First-principles data

When TiCl4 adsorption on chlorinated rutile-phase TiO2(110) (2.6 Cl_t and 2.6 Cl_br per nm²) (not dissociated, surface concentration 0.87E14 cm-2) is calculated with r²SCAN+rVV10, the shortest bond length between an Ti atom of the adsorbate and an Cl atom of the surface is 2.58 angstrom, the shortest bond length between an Cl atom of the adsorbate and an Ti atom of the surface is 2.55 angstrom and the largest change in Ti-Cl bond length on adsorption is 0.210 angstrom.